Compound  Symmetry  System  Method  Remark  Result
AlMg$_{2}$NaSeS$_{3}$  Cm  -2% biaxial strain in the (010) plane  hybrid DFT (HSE06)  -  calculated smallest direct gap 4.268 eV; E(ε) − E(0) 3.339 meV/atom; average in-plane stress (tensile positive) -1.044 GPa
ScBiS3  R3c  -2% biaxial strain in the (0001) plane  DFT (r2SCAN)  -  average volume per atom 24 Å³ per atom
ZrFe4Al8  I4/mmm  at 5 GPa  MACE-MPA-0 (machine-learned potential)  -  bulk modulus K 152 GPa
FePt2Rh  I-4m2  -  hybrid DFT (HSE06)  doubtful: it includes the strain energy of another functional's geometry  ΔH$_{f}$ -0.3 eV atom⁻¹
PoSe3  Im-3m  +2.25% biaxial strain in the (001) plane  hybrid DFT (HSE06)  -  density of electronic states g(E) within roughly 0.2 eV on either side of the Fermi level 0.590 states/eV per atom; avg. Fermi velocity v$_{F}$ 11.96 10⁵ m/s
C15 Pd$_{2}$Ca  Fd-3m  -  DFT (r2SCAN)  without LO-TO splitting  ω$_{max}$(Γ) 250 cm⁻¹
Zr$_{6}$Hf$_{2}$ON  Fm-3m  +1% uniaxial strain along [110], other dimensions held  DFT (PBEsol)  -  density of electronic states g(E) within roughly 0.2 eV on either side of the Fermi level 0.778 states/eV per atom; E(ε) − E(0) 1.286 meV/atom; axial stress under uniaxial loading (tensile positive) 2.456 GPa
C$_{4}$H$_{4}$As$_{8}$  P2$_{1}$/c  at 2 GPa  rVV10  -  average volume per atom 17 Å³ per atom
LiTaOsSn  F-43m  -  DFT (PBEsol)  -  m$_{e}$* 0.41 m₀
CsCrTe2  R3m  +1% biaxial strain in the (0001) plane, other dimensions held  hybrid DFT (HSE06)  -  net magnetic moment μ 0.8 μ_B/atom
Co$_{7}$Pt$_{3}$Fe$_{2}$  C2/m  -  r2SCAN+rVV10  -  calculated band gap 0.0 eV
CdGaPSe  R3m  -  DFT (r2SCAN)  -  m$_{e}$* 0.09 m₀